Computed values

Crystal	Space group	Case	Functional	Remark	Result
Sc3GaB2N6	Cm	-	PBEsol	-	hole mass (harmonic mean over directions) 1.252 m_e
RbLaCl4	R-3m	-	PBE	doubtful	hole mass (harmonic mean over directions) 2.304 m_e
Ca3AsPO8	R3m	-	r2SCAN	doubtful	hole mass (harmonic mean over directions) 2.319 m_e
Lu4O3S3	Pm	-	PBEsol	doubtful	hole mass (harmonic mean over directions) 0.922 m_e
Ga2InSc2YN6	Cm	-	r2SCAN	doubtful	hole mass (harmonic mean over directions) 0.647 m_e
diantimony tritelluride	R-3m	2D sheet, 2 layers thick	optB88-vdW	-	hole mass (harmonic mean over directions) 0.214 m_e
NbTaNa2O6	R3	-	vdW-DF-cx	doubtful	hole mass (harmonic mean over directions) 3.415 m_e
Li4I3Cl	Pm-3m	-	rSCAN	doubtful	hole mass (harmonic mean over directions) 0.967 m_e
Al2InYO6	R3	-	PBE	-	hole mass (harmonic mean over directions) 1.586 m_e
InAl3GaSb5	Cm	-	PBEsol	-	hole mass (harmonic mean over directions) 0.114 m_e; energy of mixing from GaAl4Sb5 and GaIn4Sb5 in the Imm2 structure 2.692 meV/atom
HfIn4GeSi2O14	Cm	-	mBJ	doubtful	hole mass (harmonic mean over directions) 8.961 m_e
NaCl-type sodium hydride	-	-	PBEsol	-	hole mass (harmonic mean over directions) 1.403 m_e